DFT results

r2SCAN run on ordered InSe₀.₇₅S₀.₂₅, arsenic substitutional on selenium (site 3 of 3) in a sheet, 1 out of 12 finished: unit-cell edge length a = 4.019 Å, unit-cell edge length b = 6.960 Å, vertical height h between the lowest and highest atoms = 5.373 Å, ⟨d⟩ from the doped site to its 3 NNs = 2.593 Å, relative change in area per atom = 1.111 %